| Crystal | Theory | Remark | Apparent activation energy along the proposed path, relative to the reactant in the gas phase [eV] |
|---|---|---|---|
| bond scission in adsorbed H₂O₂ to give 2 OH* on Mo(110) | optB88-vdW//rev-vdW-DF2 | the same calculation in rev-vdW-DF2 missed its lab check; no saddle, as the path falls straight to the products; a reactant or product has no intact minimum | -1.99 |